Computed values

| Crystal | Symmetry | System | Method | Result |
|---|---|---|---|---|
| MgPtF$_{6}$ | #148 | element: F | GGA-PBEsol | change of ¹⁹F's mean shielding with volume 1.22 ppm per %; largest span of ¹⁹F's shielding 248 ppm |
| Sr$_{2}$SiS$_{4}$ | #4 | (10$\bar{1}$) surface | r2SCAN+rVV10 | surface energy 0.4 J/m² |
| Zr$_{3}$SnO$_{8}$ | #215 | (111) surface | r²SCAN | surface energy 1.3 J/m² |
| Sr$_{3}$PrMn$_{2}$O$_{8}$ | #38 | - | r²SCAN | volume 13 Å³ per atom |
| BiPtTe | #31 | - | r2SCAN+rVV10 | volume 26 Å³ per atom |
| rhombohedral zinc indium sulfide | #160 | - | Boltzmann equation in r2SCAN+rVV10 | share of the lattice thermal conductivity that is tunnelling between modes at 300 K by the Boltzmann equation in r2SCAN 2.82 %; ratio of the best direction's lattice thermal conductivity to the worst's at 300 K by the Boltzmann equation in r2SCAN 3.65; lattice thermal conductivity in its worst direction at 300 K by the Boltzmann equation in r2SCAN 1.49 W/(m K); mean width of the phonons, as a share of their frequency, at 300 K by the Boltzmann equation in r2SCAN 2.62 %; mean lattice thermal conductivity at 300 K by the Boltzmann equation in r2SCAN 4.12 W/(m K) |
| orthorhombic calcium hafnate | - | - | evGW0 from r2SCAN | least direct gap by evGW0 7.23 eV |
| mayenite electride (Ca$_{6}$Al$_{7}$O$_{16}$) | - | (310) surface | r²SCAN | surface energy 1.1 J/m² |
| Zr$_{2}$CuAs | #11 | - | r²SCAN | formation energy -0.8 eV per atom |
| ScZrN | P-6m2 | - | anisotropic Eliashberg theory in r2SCAN | superconducting temperature by anisotropic Eliashberg theory in r2SCAN, with any correction for spin-orbit coupling 3.0 K |
| Li$_{3}$TbTe$_{3}$ | #148 | (11$\bar{2}$6) surface | r²SCAN | surface energy 0.3 J/m² |
| pseudowollastonite (CaSiO3) | C2/c | - | r2SCAN+rVV10 | calculated band gap 5.4 eV |